First-principles data

At the a learned potential, harmonic, on a structure that the potential relaxed and DFT didn't level, the bismuth rhenium oxide Bi4Re2O13 (P-1, no. 2) shows a lowest optical phonon at Γ (negative if imaginary) by a learned potential of 34 cm⁻¹, a highest phonon at Γ without the LO shift by a learned potential of 997 cm⁻¹, a lowest phonon among the waves that double the cell (negative if imaginary) by a learned potential of 15 cm⁻¹, a most imaginary phonon (negative, or 0 if there is none) by a learned potential of 0 cm⁻¹, a top of the phonon spectrum by a learned potential of 998 cm⁻¹ and a mean phonon frequency by a learned potential of 333 cm⁻¹.
According to r2SCAN, WMn2B4 (Immm) has a largest atomic moment of 2.16 μB, a magnetisation of 0.82 T, a size of the spin polarisation at Fermi level of 29 % and a lead of parallel spins over the best other order of 19 meV per magnetic atom.
At the r2SCAN level, CaGa2Ge2O8 (P-1) shows a volume of 13 Å³/atom.
At the r2SCAN level, the samarium gallium titanium oxide Sm3Ga5TiO14 (P3, no. 143) (temperature: 300) shows a lattice thermal conductivity along c at 300 K by the Boltzmann equation in r2SCAN of 2.28 W/(m K).